| crystal | system | method | remark | result |
|---|---|---|---|---|
| hydroxyl-terminated α-Al2O3(0001), 15.3 bridging OH per nm² | reaction Cr(CO)6 → Cr(CO)5* + CO (neutral ligand's displacement), surface supercell of 1.37 nm² | transition-state theory on r2SCAN+rVV10 | not checked against measurements; the saddle may be that of another motion | log10 of the reaction rate per free site in s⁻¹ from the gas at 1 Torr and 100 °C -14.6; log10 of the reaction rate per free site in s⁻¹ from the gas at 1 Torr and 200 °C -11.0; log10 of the reaction rate per free site in s⁻¹ from the gas at 1 Torr and 300 °C -8.7; log10 of the reaction rate per free site in s⁻¹ from the gas at 1 Torr and 400 °C -7.0; log10 of the rate constant in s⁻¹ from the adsorbed state at 100 °C -8.2; log10 of the rate constant in s⁻¹ from the adsorbed state at 200 °C -3.5 |
| a-SiO2 with 4.1 F atoms/nm² | etch step (*O)2SiF2 + COF2(g) → (*O)SiF3 + *OCOF (COF2 breaking the Si-O back bond; once the site has reacted with 1 HF), fourfold-coordinated Si, initially 1.56/1.57 Å from its F neighbors and 1.60/1.60 Å from its O neighbors, 1.60 Å bond dissociates, 1.45 nm² simulation cell | transition-state theory on HSE06-D3(BJ)//r2SCAN+rVV10 with a ωB97M-V cluster correction | r2SCAN+rVV10 missed its lab check on barriers; one patch of a glass that a learned potential made; one site of one small amorphous model; the surface is metastable, as it has a lower form | log10 of the reaction rate per free site in s⁻¹ from the gas phase at 1 Torr and 25 °C -29.2; log10 of the reaction rate per free site in s⁻¹ from the gas phase at 1 Torr and 250 °C -16.5; log10 of the reaction rate per free site in s⁻¹ from the gas phase at 1 Torr and 600 °C -9.5; log10 of the rate constant in s⁻¹ for reaction from the adsorbed state at 25 °C -23.5; log10 of the rate constant in s⁻¹ for reaction from the adsorbed state at 250 °C -8.7; log10 of the rate constant in s⁻¹ for reaction from the adsorbed state at 600 °C -0.8 |
| diamond(100)-(2×1), with one F on each dimer atom | etch step (*C)2(*CF)CF + HF(g) → (*C)2CF2 + *CHF (HF breaking the C-C dimer bond), in-plane cell area of 1.01 nm² | transition-state theory on HSE06-D3(BJ)//r2SCAN+rVV10 with a ωB97M-V cluster correction | r2SCAN+rVV10 missed its lab check on barriers | log10 of the reaction rate per free site in s⁻¹ from the gas phase at 1 Torr and 25 °C -110.9; log10 of the reaction rate per free site in s⁻¹ from the gas phase at 1 Torr and 250 °C -62.2; log10 of the reaction rate per free site in s⁻¹ from the gas phase at 1 Torr and 600 °C -36.3 |
| Si0.5Ge0.5(100)-(2×1):H (one H per dimer atom) | etch step (*Ge)2(*SiH)Ge• + SF6(g) → (*Ge)2(*SiH)GeF + SF5(g) (the dangling bond taking F from SF6), in-plane cell area of 1.22 nm² | transition-state theory on RPBE//r2SCAN+rVV10 | r2SCAN+rVV10 missed its lab check on barriers; one random arrangement of the alloy; semilocal DFT tends to lower or remove radicals' barriers | log10 of the reaction rate per free site in s⁻¹ from the gas phase at 1 Torr and 25 °C 0.5; log10 of the reaction rate per free site in s⁻¹ from the gas phase at 1 Torr and 250 °C 1.9; log10 of the reaction rate per free site in s⁻¹ from the gas phase at 1 Torr and 600 °C 2.9 |
| slab of Ge(111) whose top-layer atoms are each capped with one H | etch step (*Ge)3GeH + NF2(g) → (*Ge)3Ge• + NHF2(g) (NF2• taking H), in-plane cell area of 1.25 nm² | transition-state theory on rev-vdW-DF2//r2SCAN+rVV10 | r2SCAN+rVV10 missed its lab check on barriers; semilocal DFT tends to lower or remove radicals' barriers | log10 of the reaction rate per free site in s⁻¹ from the gas phase at 1 Torr and 25 °C 2.5; log10 of the reaction rate per free site in s⁻¹ from the gas phase at 1 Torr and 250 °C 2.6; log10 of the reaction rate per free site in s⁻¹ from the gas phase at 1 Torr and 600 °C 2.8; log10 of the rate constant in s⁻¹ for reaction from the adsorbed state at 25 °C 10.9 |
| bare cubic zinc-blende ZnS(110) | etch step CF3I(g) → CF3 (on 1 S) + I (on 1 Zn) (CF3I breaking its C-I bond), cell area 1.22 nm² | transition-state theory on HSE06-D3(BJ)//r2SCAN+rVV10 | not checked against measurements | log10 of the reaction rate per free site (s⁻¹) from the gas at 1 Torr and 25 °C -25.4; log10 of the reaction rate per free site (s⁻¹) from the gas at 1 Torr and 250 °C -13.8; log10 of the reaction rate per free site (s⁻¹) from the gas at 1 Torr and 600 °C -7.5; log10 of the rate constant (s⁻¹) from the adsorbed state at 25 °C -24.5; log10 of the rate constant (s⁻¹) from the adsorbed state at 250 °C -8.6; log10 of the rate constant (s⁻¹) from the adsorbed state at 600 °C -0.1 |
| (2×2)-reconstructed GaAs(100) surface with singly H-capped As dimers | etch step *AsH + HI(g) → I (on 2 Ga) + *AsH-H (HI splitting its H-I bond), cell area 1.28 nm² | transition-state theory on ωB97M-V//r2SCAN+rVV10 | not checked against measurements | log10 of the reaction rate per free site (s⁻¹) from the gas at 1 Torr and 25 °C -6.1; log10 of the reaction rate per free site (s⁻¹) from the gas at 1 Torr and 250 °C -2.3; log10 of the reaction rate per free site (s⁻¹) from the gas at 1 Torr and 600 °C -0.1; log10 of the rate constant (s⁻¹) from the adsorbed state at 25 °C -0.8; log10 of the rate constant (s⁻¹) from the adsorbed state at 250 °C 5.0; log10 of the rate constant (s⁻¹) from the adsorbed state at 600 °C 8.1 |
| NH2/NH-terminated β-Si3N4(0001) (6.0 and 6.0 nm⁻², respectively) | reaction N-H* + TiBr4 → N-TiBr3* + HBr (first ligand exchange), simulation cell of area 1.50 nm² | transition-state theory on HSE06-D3(BJ)//r2SCAN+rVV10 | r2SCAN+rVV10 missed its lab check on barriers; a lower path may exist | log10 of the reaction rate per free site (s⁻¹) from the gas phase at 1 Torr and 200 °C 3.2; log10 of the reaction rate per free site (s⁻¹) from the gas phase at 1 Torr and 300 °C 2.6; log10 of the reaction rate per free site (s⁻¹) from the gas phase at 1 Torr and 400 °C 2.2; log10 of the rate constant of crossing the barrier from an intermediate in s⁻¹, 100 °C -0.1; log10 of the rate constant of crossing the barrier from an intermediate in s⁻¹, 200 °C 2.6; log10 of the rate constant of crossing the barrier from an intermediate in s⁻¹, 300 °C 4.4 |
| BaF2(111) slab | ligand transfer F* + Hacac → acac* + HF, which hands acac to a top Ba atom (originally bonded to 7 F), cell area 1.48 nm² | transition-state theory on rev-vdW-DF2//r2SCAN+rVV10 | r2SCAN+rVV10 missed its lab check on barriers; a lower path may exist; the products lie above the transition state | log10 of the reaction rate per free site (s⁻¹) from the gas at 1 Torr and 150 °C -1.7; log10 of the reaction rate per free site (s⁻¹) from the gas at 1 Torr and 250 °C -1.2; log10 of the reaction rate per free site (s⁻¹) from the gas at 1 Torr and 350 °C -0.8; log10 of the rate constant (s⁻¹) from the adsorbed state at 150 °C 3.6; log10 of the rate constant (s⁻¹) from the adsorbed state at 250 °C 5.5; log10 of the rate constant (s⁻¹) from the adsorbed state at 350 °C 6.8 |
| adsorbate-free monoclinic WO3(001) | reaction H2 → H* + H* (dissociative adsorption), surface supercell of 1.08 nm² | transition-state theory on RPBE//r2SCAN+rVV10 | r2SCAN+rVV10 missed its lab check on barriers | log10 of the reaction rate per free site in s⁻¹ from the gas at 1 Torr and 100 °C -16.3; log10 of the reaction rate per free site in s⁻¹ from the gas at 1 Torr and 200 °C -12.2; log10 of the reaction rate per free site in s⁻¹ from the gas at 1 Torr and 300 °C -9.6; log10 of the reaction rate per free site in s⁻¹ from the gas at 1 Torr and 400 °C -7.7 |
| otherwise hydrogen-covered germanium (001)-(2×1) surface | reaction Si3H8(g) → Si2H5* + SiH3* (dissociative adsorption; Si2H5 goes to the Ge atom and SiH3 to the Sn atom) at neighbouring atoms of two dimers in one row (bare Ge and bare Sn), surface supercell of 2.56 nm² | transition-state theory on rev-vdW-DF2//r2SCAN+rVV10 | r2SCAN+rVV10 missed its lab check on barriers; a lower path may exist | log10 of the reaction rate per free site in s⁻¹ from the gas at 1 Torr and 300 °C -1.3; log10 of the reaction rate per free site in s⁻¹ from the gas at 1 Torr and 400 °C -1.1; log10 of the reaction rate per free site in s⁻¹ from the gas at 1 Torr and 500 °C -1.0; log10 of the rate constant in s⁻¹ from the adsorbed state at 300 °C 6.6; log10 of the rate constant in s⁻¹ from the adsorbed state at 400 °C 7.3; log10 of the rate constant in s⁻¹ from the adsorbed state at 500 °C 7.9 |
| slab of Si(111) whose top-layer atoms are each capped with one Br | etch step (*Si)3SiBr + H2O(g) → (*Si)3Si(OH) + HBr(g) (H2O replacing Br), in-plane cell area of 1.15 nm² | transition-state theory on HSE06-D3(BJ)//r2SCAN+rVV10 with a ωB97M-V cluster correction | r2SCAN+rVV10 missed its lab check on barriers; a higher saddle may lie on the way | log10 of the reaction rate per free site in s⁻¹ from the gas phase at 1 Torr and 25 °C -24.9; log10 of the reaction rate per free site in s⁻¹ from the gas phase at 1 Torr and 250 °C -13.6; log10 of the reaction rate per free site in s⁻¹ from the gas phase at 1 Torr and 600 °C -7.5; log10 of the rate constant in s⁻¹ for reaction from the adsorbed state at 25 °C -18.7 |
| (110) face of GaSb with no preadsorbed species | etch step *SbH + HCl(g) → Cl (on 1 Ga) + *SbH-H (HCl splitting its H-Cl bond; once the site has reacted with 1 HCl), in-plane cell area of 1.58 nm² | transition-state theory on rev-vdW-DF2//r2SCAN+rVV10 | not checked against measurements | log10 of the reaction rate per free site in s⁻¹ from the gas phase at 1 Torr and 25 °C 1.9; log10 of the reaction rate per free site in s⁻¹ from the gas phase at 1 Torr and 250 °C 2.4; log10 of the reaction rate per free site in s⁻¹ from the gas phase at 1 Torr and 600 °C 2.8; log10 of the rate constant in s⁻¹ for reaction from the adsorbed state at 25 °C 2.6; log10 of the rate constant in s⁻¹ for reaction from the adsorbed state at 250 °C 7.1; log10 of the rate constant in s⁻¹ for reaction from the adsorbed state at 600 °C 9.6 |
| hydroxylated (-111) surface of monoclinic HfO2, bearing 2.3 terminal and 2.3 bridging OH groups per square nanometre | reaction O-SiH2(NEt2)* + H2O → O-SiH2(OH)* + HNEt2 (co-reactant's ligand exchange; following O-H* + SiH2(NEt2)2 → O-SiH2(NEt2)* + HNEt2; the grafted Si is bonded to one O of the surface), surface supercell of 1.31 nm² | transition-state theory on rev-vdW-DF2//r2SCAN+rVV10 | r2SCAN+rVV10 missed its lab check on barriers; a higher saddle may lie on the way; the barrier may be largely the molecule's release from another site | log10 of the reaction rate per free site in s⁻¹ from the gas at 1 Torr and 300 °C 4.6; log10 of the reaction rate per free site in s⁻¹ from the gas at 1 Torr and 400 °C 4.1; log10 of the rate constant in s⁻¹ from the adsorbed state at 100 °C 3.5; log10 of the rate constant in s⁻¹ from the adsorbed state at 200 °C 5.6; log10 of the rate constant in s⁻¹ from the adsorbed state at 300 °C 6.9; log10 of the rate constant in s⁻¹ from the adsorbed state at 400 °C 7.9 |
| LiF(100) slab | ligand transfer F* + SiHCl3 → Cl* + SiHFCl2, which hands Cl to a top Li atom (originally bonded to 5 F), cell area 1.18 nm² | transition-state theory on rev-vdW-DF2//r2SCAN+rVV10 | r2SCAN+rVV10 missed its lab check on barriers; the saddle may be that of another motion | log10 of the reaction rate per free site (s⁻¹) from the gas at 1 Torr and 150 °C -6.5; log10 of the reaction rate per free site (s⁻¹) from the gas at 1 Torr and 250 °C -5.1; log10 of the reaction rate per free site (s⁻¹) from the gas at 1 Torr and 350 °C -4.1; log10 of the rate constant (s⁻¹) from the adsorbed state at 150 °C 2.0; log10 of the rate constant (s⁻¹) from the adsorbed state at 250 °C 3.9; log10 of the rate constant (s⁻¹) from the adsorbed state at 350 °C 5.2 |
| bare α-MoO3(010) | ligand transfer O* + CH3COCl → O-CO(CH3)* + Cl*, which hands Cl to a top Mo atom (originally bonded to 6 O), 1.29 nm² cell | transition-state theory on ωB97M-V//r2SCAN+rVV10 | not checked against measurements; the slab may be too thin | log10 of the reaction rate per free site (s⁻¹) from the gas at 1 Torr and 150 °C -14.4; log10 of the reaction rate per free site (s⁻¹) from the gas at 1 Torr and 250 °C -11.5; log10 of the reaction rate per free site (s⁻¹) from the gas at 1 Torr and 350 °C -9.5; log10 of the rate constant (s⁻¹) from the adsorbed state at 150 °C -6.9; log10 of the rate constant (s⁻¹) from the adsorbed state at 250 °C -3.3; log10 of the rate constant (s⁻¹) from the adsorbed state at 350 °C -0.8 |